First-principles data

compound & symmetry & case & functional & remark & result \\
\hline
CH2CHCCH(ads) → CH2CHCC(ads) + H(ads) on the Mo(110) surface & - & - & harmonic transition-state theory on RPBE//rev-vdW-DF2 & - & log10 of the forward rate coefficient in s⁻¹ at 200 °C 2.3; log10 of the forward rate coefficient in s⁻¹ at 300 °C 4.2; log10 of the forward rate coefficient in s⁻¹ at 400 °C 5.6; base-10 logarithm of the per-site reverse rate constant in s⁻¹ at 300 °C and unit coverages 3.6; log10 of the reactive sticking probability at 300 °C 0.0 \\
SiH2I2* → SiH2I* + I* on the Si-terminated NbSi2(10-12) surface & - & - & RPBE//rev-vdW-DF2 & it probably has a faster way to split & transition-state energy relative to the gas-phase reactant -0.30 eV \\
Ge & Fd-3m & Se substituting for Ge at an extrinsic stacking fault (ESF) on (111), charge state 0 & HSE06 on r²SCAN geometries (VASP) & not checked against measurements; the reference site may not be converged & segregation energy at the site closest to the fault plane (negative = bound) -0.187 eV \\
gas-phase reaction Al(N(CH3)2)2(dmap) → Al(N(CH3)2)2 + dmap & - & dmap: 1-dimethylamino-2-propoxide & ωB97M(2)//PBE0-D3(BJ) & not checked against measurements & ΔHr(T = 298 K) 571.2 kJ/mol \\